First-principles data

r2SCAN meta-GGA predicts that In incorporated on the Hf sublattice in polar orthorhombic hafnium(IV) oxide (space group Pca2_1) (net spin 1 μB at charge -2 and 0 μB at charge -3) (remark: one charge is never the lowest (negative U); the same atoms are lower as another defect; such values missed their lab check) has a relaxation energy in charge state -2, from the equilibrium geometry of charge state -3 of 1.44 eV.

r2SCAN meta-GGA predicts that a defect pair of C incorporated on the O sublattice and As incorporated on the Si sublattice in alpha-quartz silicon(IV) oxide (net spin 0 μB at charge +1 and 1 μB at charge 0) (remark: it has rearranged away from the named sites; the same atoms are lower as another defect; such values missed their lab check) has a relaxation energy in charge state +1, from the equilibrium geometry of charge state 0 of 1.31 eV, a dimensionless Huang–Rhys coupling constant S for the defect relaxing in charge state +1 from its charge 0 geometry of 30, an effective phonon energy ħΩ in charge state +1, along the +1/0 configuration coordinate of 35 meV, a relaxation energy in charge state 0, from the equilibrium geometry of charge state +1 of 1.40 eV, a dimensionless Huang–Rhys coupling constant S for the defect relaxing in charge state 0 from its charge +1 geometry of 30 and an effective phonon energy ħΩ in charge state 0, along the +1/0 configuration coordinate of 39 meV.

DD-r2SCAN predicts that C on N's site in BN (space group F-43m) (net spin 1 μB at charge 0 and 0 μB at charge -1) (remark: from an extrapolated curve; such values missed their lab check) has a relaxation energy in charge state 0, from the equilibrium geometry of charge state -1 of 0.75 eV and a dimensionless Huang–Rhys coupling constant S for the defect relaxing in charge state 0 from its charge -1 geometry of 6.5.

HSE06 hybrid DFT gives a defect pair of C incorporated on the Si sublattice and B incorporated on the Si sublattice in β-trisilicon tetranitride (net spin 0 μB at charge -1 and 1 μB at charge -2) (remark: the pair isn't bound at some charges; such values missed their lab check) a relaxation energy in charge state -1, from the equilibrium geometry of charge state -2 of 1.24 eV, a dimensionless Huang–Rhys coupling constant S for the defect relaxing in charge state -1 from its charge -2 geometry of 18, an effective phonon energy ħΩ in charge state -1, along the -1/-2 configuration coordinate of 64 meV, an effective phonon energy ħΩ in charge state -2, along the -1/-2 configuration coordinate of 43 meV and a luminescence band width at 0 K for capture of a hole by the defect with charge -2 of 0.44 eV.

r2SCAN meta-GGA gives a C vacancy defect in 3C-carborundum (space group F-43m) (net spin 0 μB at charge +2 and 1 μB at charge +1) (remark: from an extrapolated curve; such values missed their lab check) a relaxation energy in charge state +1, from the equilibrium geometry of charge state +2 of 0.45 eV and a dimensionless Huang–Rhys coupling constant S for the defect relaxing in charge state +1 from its charge +2 geometry of 10.

r2SCAN meta-GGA gives Zr on Mg's site in MgO (space group Fm-3m) (net spin 1 μB at charge +1 and 2 μB at charge 0) (remark: from an extrapolated curve; such values missed their lab check) a relaxation energy in charge state 0, from the equilibrium geometry of charge state +1 of 1.15 eV and a dimensionless Huang–Rhys coupling constant S for the defect relaxing in charge state 0 from its charge +1 geometry of 14.

DD-r2SCAN gives F incorporated on the O sublattice in hexagonal lanthanum sesquioxide (space group P-3m1) (on the O site with 6 La neighbours at a mean 2.73 Å, net spin 0 μB at charge +1 and 1 μB at charge 0) (remark: such values missed their lab check) a relaxation energy in charge state +1, from the equilibrium geometry of charge state 0 of 1.07 eV, a dimensionless Huang–Rhys coupling constant S for the defect relaxing in charge state +1 from its charge 0 geometry of 30, an effective phonon energy ħΩ in charge state +1, along the +1/0 configuration coordinate of 30 meV and an effective phonon energy ħΩ in charge state 0, along the +1/0 configuration coordinate of 28 meV.

DD-r2SCAN gives a defect pair of a B substitutional and an Al substitutional in elemental silicon-I (net spin 1 μB at charge -1 and 0 μB at charge -2) (remark: the pair isn't bound at some charges; from an extrapolated curve; such values missed their lab check) a relaxation energy in charge state -1, from the equilibrium geometry of charge state -2 of 0.11 eV and a dimensionless Huang–Rhys coupling constant S for the defect relaxing in charge state -1 from its charge -2 geometry of 3.4.

HISS gives a defect pair of an O vacancy defect and Ti incorporated on the Ga sublattice in monoclinic gallium sesquioxide (on the Ga site with 6 O neighbours at a mean 2.00 Å and the O site with 4 Ga neighbours at a mean 2.01 Å, net spin 1 μB at charge +2 and 0 μB at charge +1, in a metastable form at charge +1) (remark: one charge is never the lowest (negative U); it has rearranged away from the named sites; the pair isn't bound at some charges; such values missed their lab check) a relaxation energy in charge state +2, from the equilibrium geometry of charge state +1 of 1.98 eV.

HSE06 hybrid DFT gives Zn on Al's site next to a vacancy of N in wurtzite AlN (space group P63mc) (net spin 1 μB at charge +1 and 0 μB at charge 0) (remark: such values missed their lab check) a relaxation energy in charge state +1, from the equilibrium geometry of charge state 0 of 1.03 eV, a dimensionless Huang–Rhys coupling constant S for the defect relaxing in charge state +1 from its charge 0 geometry of 32, an effective phonon energy ħΩ in charge state +1, along the +1/0 configuration coordinate of 28 meV, a relaxation energy in charge state 0, from the equilibrium geometry of charge state +1 of 1.18 eV, a dimensionless Huang–Rhys coupling constant S for the defect relaxing in charge state 0 from its charge +1 geometry of 30 and an effective phonon energy ħΩ in charge state 0, along the +1/0 configuration coordinate of 34 meV.

HSE06 hybrid DFT predicts that As incorporated on the O sublattice in corundum (aluminum(III) oxide) (net spin 0 μB at charge +5 and 1 μB at charge +4) (remark: it has rearranged away from the named sites; an unsure charge correction; such values missed their lab check) has a relaxation energy in charge state +5, from the equilibrium geometry of charge state +4 of 1.26 eV, a dimensionless Huang–Rhys coupling constant S for the defect relaxing in charge state +5 from its charge +4 geometry of 21, an effective phonon energy ħΩ in charge state +5, along the +5/+4 configuration coordinate of 50 meV, a relaxation energy in charge state +4, from the equilibrium geometry of charge state +5 of 1.29 eV, a dimensionless Huang–Rhys coupling constant S for the defect relaxing in charge state +4 from its charge +5 geometry of 21 and an effective phonon energy ħΩ in charge state +4, along the +5/+4 configuration coordinate of 52 meV.

r2SCAN meta-GGA gives Al incorporated on the Zr sublattice in ordered Hf0.5Zr0.5O2 (space group Pc) (net spin 2 μB at charge +1 and 1 μB at charge 0) (remark: the same atoms are lower as another defect; one charge would lose its carrier to a band; from an extrapolated curve; such values missed their lab check) a relaxation energy in charge state +1, from the equilibrium geometry of charge state 0 of 0.76 eV and a dimensionless Huang–Rhys coupling constant S for the defect relaxing in charge state +1 from its charge 0 geometry of 25.

HSE06 hybrid DFT gives a defect pair of a F interstitial defect and a Ga vacancy defect in wurtzite gallium mononitride (space group P6_3mc) (net spin 1 μB at charge +1 and 2 μB at charge 0) (remark: the spin is unsure; may be a broken-symmetry spin state; the same atoms are lower as another defect; such values missed their lab check) a relaxation energy in charge state +1, from the equilibrium geometry of charge state 0 of 0.64 eV, a dimensionless Huang–Rhys coupling constant S for the defect relaxing in charge state +1 from its charge 0 geometry of 17, an effective phonon energy ħΩ in charge state +1, along the +1/0 configuration coordinate of 32 meV, a relaxation energy in charge state 0, from the equilibrium geometry of charge state +1 of 0.48 eV, a dimensionless Huang–Rhys coupling constant S for the defect relaxing in charge state 0 from its charge +1 geometry of 12 and an effective phonon energy ħΩ in charge state 0, along the +1/0 configuration coordinate of 32 meV.

r2SCAN with HSE06 band edges gives an Ir substitutional in alpha-germanium (remark: an unsure finite-size correction; unreliable, as a larger cell changes the relaxation energy greatly; this method missed its lab check on levels) a dFC (hole capture, initial charge state -1) of 0.21 eV.

HSE06 hybrid DFT predicts that Zn on Ga's site next to a vacancy of Ga in InGaZnO4 (space group P2/m) (with its cations ordered, net spin 1 μB at charge -1 and 0 μB at charge -2) (remark: one charge is never the lowest (negative U); the spin is unsure; the pair isn't bound at some charges; such values missed their lab check) has a relaxation energy in charge state -1, from the equilibrium geometry of charge state -2 of 1.52 eV and a relaxation energy in charge state -2, from the equilibrium geometry of charge state -1 of 1.61 eV.

HSE06 hybrid DFT predicts that a Sb vacancy defect in zincblende gallium(III) antimonide (net spin 0 μB at charge +1 and 1 μB at charge 0) (remark: one charge is never the lowest (negative U); such values missed their lab check) has a relaxation energy in charge state +1, from the equilibrium geometry of charge state 0 of 0.38 eV and a relaxation energy in charge state 0, from the equilibrium geometry of charge state +1 of 0.31 eV.

HSE06 hybrid DFT predicts that Sn on As's site in luzonite Ga3AlAs4 (space group P-43m) (an ordered alloy) (remark: unreliable, as a larger cell changes the relaxation energy greatly; not checked against measurements) has a Franck-Condon shift dFC for capture of an electron by a center of charge 0 of 0.29 eV and a mean phonon energy of the q → q − 1 electron-capture transition with q = 0 of 32 meV.

r2SCAN meta-GGA gives Os incorporated on the Ga sublattice in ZB gallium monoarsenide (net spin 0 μB at charge +1 and 1 μB at charge 0) (remark: such values missed their lab check) a relaxation energy in charge state +1, from the equilibrium geometry of charge state 0 of 0.13 eV, a dimensionless Huang–Rhys coupling constant S for the defect relaxing in charge state +1 from its charge 0 geometry of 9.2, an effective phonon energy ħΩ in charge state +1, along the +1/0 configuration coordinate of 14 meV, a relaxation energy in charge state 0, from the equilibrium geometry of charge state +1 of 0.13 eV, a dimensionless Huang–Rhys coupling constant S for the defect relaxing in charge state 0 from its charge +1 geometry of 9.1 and an effective phonon energy ħΩ in charge state 0, along the +1/0 configuration coordinate of 14 meV.

DD-r2SCAN gives Sn incorporated on the Zr sublattice in m-zirconium(IV) oxide (net spin 1 μB at charge +1 and 0 μB at charge 0) (remark: from an extrapolated curve; such values missed their lab check) a relaxation energy in charge state +1, from the equilibrium geometry of charge state 0 of 1.17 eV and a dimensionless Huang–Rhys coupling constant S for the defect relaxing in charge state +1 from its charge 0 geometry of 31.

HISS predicts that Ni on Zn's site in wurtzite ZnO (space group P63mc) (net spin 3 μB at charge +1 and 2 μB at charge 0) (remark: such values missed their lab check) has a relaxation energy in charge state +1, from the equilibrium geometry of charge state 0 of 1.02 eV, a dimensionless Huang–Rhys coupling constant S for the defect relaxing in charge state +1 from its charge 0 geometry of 17, an effective phonon energy ħΩ in charge state +1, along the +1/0 configuration coordinate of 57 meV, a relaxation energy in charge state 0, from the equilibrium geometry of charge state +1 of 1.07 eV, a dimensionless Huang–Rhys coupling constant S for the defect relaxing in charge state 0 from its charge +1 geometry of 19 and an effective phonon energy ħΩ in charge state 0, along the +1/0 configuration coordinate of 53 meV.

HISS predicts that N incorporated on the S sublattice in cubic zinc monosulfide (net spin 1 μB at charge 0 and 0 μB at charge -1) (remark: such values missed their lab check) has a relaxation energy in charge state -1, from the equilibrium geometry of charge state 0 of 2.06 eV.

DD-r2SCAN predicts that vanadium incorporated on the Ti sublattice in antiferrodistortive strontium titanium trioxide (net spin 1 μB at charge 0 and 2 μB at charge -1) (remark: depends on the cell's size; may include a distortion of the host itself; such values missed their lab check) has a relaxation energy in charge state 0, from the equilibrium geometry of charge state -1 of 1.05 eV, a dimensionless Huang–Rhys coupling constant S for the defect relaxing in charge state 0 from its charge -1 geometry of 21, an effective phonon energy ħΩ in charge state 0, along the 0/-1 configuration coordinate of 41 meV, a relaxation energy in charge state -1, from the equilibrium geometry of charge state 0 of 1.08 eV, a dimensionless Huang–Rhys coupling constant S for the defect relaxing in charge state -1 from its charge 0 geometry of 22 and an effective phonon energy ħΩ in charge state -1, along the 0/-1 configuration coordinate of 42 meV.

DD-r2SCAN predicts that F on O's site in α-quartz GeO2 (space group P3121) (net spin 0 μB at charge +1 and 1 μB at charge 0) (remark: one charge is never the lowest (negative U); such values missed their lab check) has a relaxation energy in charge state +1, from the equilibrium geometry of charge state 0 of 2.73 eV.

HSE06 hybrid DFT predicts that Sb on Hf's site in HfSiO4 (space group I41/amd) (net spin 0 μB at charge -3 and 1 μB at charge -4) (remark: one charge is never the lowest (negative U); such values missed their lab check) has a relaxation energy in charge state -3, from the equilibrium geometry of charge state -4 of 1.47 eV, a dimensionless Huang–Rhys coupling constant S for the defect relaxing in charge state -3 from its charge -4 geometry of 47, an effective phonon energy ħΩ in charge state -3, along the -3/-4 configuration coordinate of 27 meV, a relaxation energy in charge state -4, from the equilibrium geometry of charge state -3 of 1.23 eV, a dimensionless Huang–Rhys coupling constant S for the defect relaxing in charge state -4 from its charge -3 geometry of 40 and an effective phonon energy ħΩ in charge state -4, along the -3/-4 configuration coordinate of 25 meV.

r2SCAN meta-GGA gives a H interstitial defect in red copper oxide (space group Pn-3m) (net spin 0 μB at charge +1 and 1 μB at charge 0, in a metastable form at charge +1) (remark: such values missed their lab check) a relaxation energy in charge state +1, from the equilibrium geometry of charge state 0 of 0.08 eV, a dimensionless Huang–Rhys coupling constant S for the defect relaxing in charge state +1 from its charge 0 geometry of 3.6, an effective phonon energy ħΩ in charge state +1, along the +1/0 configuration coordinate of 14 meV, a relaxation energy in charge state 0, from the equilibrium geometry of charge state +1 of 0.08 eV, a dimensionless Huang–Rhys coupling constant S for the defect relaxing in charge state 0 from its charge +1 geometry of 3.7 and an effective phonon energy ħΩ in charge state 0, along the +1/0 configuration coordinate of 13 meV.

r2SCAN meta-GGA gives a defect pair of a lattice vacancy and an O substitutional in cubic diamond (carbon) (net spin 0 μB at charge +2 and 1 μB at charge +1) (remark: may be a broken-symmetry spin state; one charge would lose its carrier to a band; such values missed their lab check) a relaxation energy in charge state +2, from the equilibrium geometry of charge state +1 of 0.11 eV, a dimensionless Huang–Rhys coupling constant S for the defect relaxing in charge state +2 from its charge +1 geometry of 1.3, an effective phonon energy ħΩ in charge state +2, along the +2/+1 configuration coordinate of 85 meV, a relaxation energy in charge state +1, from the equilibrium geometry of charge state +2 of 0.11 eV, a dimensionless Huang–Rhys coupling constant S for the defect relaxing in charge state +1 from its charge +2 geometry of 1.3 and an effective phonon energy ħΩ in charge state +1, along the +2/+1 configuration coordinate of 88 meV.

HSE06 hybrid DFT predicts that Ti incorporated on the B sublattice in cubic boron monoarsenide (net spin 0 μB at charge +1 and 1 μB at charge 0, in a metastable form at charge +1) (remark: such values missed their lab check) has a relaxation energy in charge state +1, from the equilibrium geometry of charge state 0 of 0.04 eV, a dimensionless Huang–Rhys coupling constant S for the defect relaxing in charge state +1 from its charge 0 geometry of 1.2, an effective phonon energy ħΩ in charge state +1, along the +1/0 configuration coordinate of 30 meV, a relaxation energy in charge state 0, from the equilibrium geometry of charge state +1 of 0.04 eV, a dimensionless Huang–Rhys coupling constant S for the defect relaxing in charge state 0 from its charge +1 geometry of 1.2 and an effective phonon energy ħΩ in charge state 0, along the +1/0 configuration coordinate of 30 meV.

HSE06 hybrid DFT gives Pb on Cd's site in zinc-blende CdTe (space group F-43m) (net spin 0 μB at charge +2 and 1 μB at charge +1) (remark: such values missed their lab check) a relaxation energy in charge state +2, from the equilibrium geometry of charge state +1 of 0.24 eV, a dimensionless Huang–Rhys coupling constant S for the defect relaxing in charge state +2 from its charge +1 geometry of 18, an effective phonon energy ħΩ in charge state +2, along the +2/+1 configuration coordinate of 12 meV, a relaxation energy in charge state +1, from the equilibrium geometry of charge state +2 of 0.29 eV, a dimensionless Huang–Rhys coupling constant S for the defect relaxing in charge state +1 from its charge +2 geometry of 22 and an effective phonon energy ħΩ in charge state +1, along the +2/+1 configuration coordinate of 13 meV.

HISS predicts that a vacancy of Sn in rutile SnO2 (space group P42/mnm) (net spin 0 μB at charge 0 and 1 μB at charge -1, in a metastable form at charge 0) (remark: the same atoms are lower as another defect; a lower electronic state was found; from an extrapolated curve; such values missed their lab check) has a relaxation energy in charge state -1, from the equilibrium geometry of charge state 0 of 4.95 eV.